{"formula": "BaMg2Hg3O6", "sg": "C2/m", "xc": "r2SCAN", "lowest optical phonon at the zone centre (negative if imaginary) [cm⁻¹]": 32.27}